Simulation summary

r2SCAN+rVV10 predicts that a C atom (in a molecule with no bond to the surface; bonded to 2 C; one of 2 alike) of intact adsorbed 3-hexyne on (101)-oriented α-cristobalite SiO₂ with a single-silanol surface concentration of 4.9 × 10¹⁴ cm⁻² (at a coverage of 0.61/nm²) has a shortest bond length C-C of 1.21 Å, a longest bond length C-C of 1.46 Å and a height above the adsorbate-free surface's top heavy atom of 1.7 Å.